Simulation summary

When Cs2Zn3N2S (R-3m) is calculated with DFT (r2SCAN), the theoretical band gap is 1.26 eV.
When BaWO4 (Cmcm) is calculated with hybrid DFT (HSE06), the theoretical band gap is 6.28 eV.